crystal & symmetry & method & result \\
\hline
PuMnRbCl₆ & P3̄1c, #163 & r2SCAN+U & net magnetization 0.00 μB per atom \\
Pt3AuB & C2/m & r2SCAN meta-GGA & reflectance (λ = 450 nm) 47 %; reflectance (λ = 550 nm) 59 %; reflectance (λ = 633 nm) 66 %; reflectance (λ = 650 nm) 67 % \\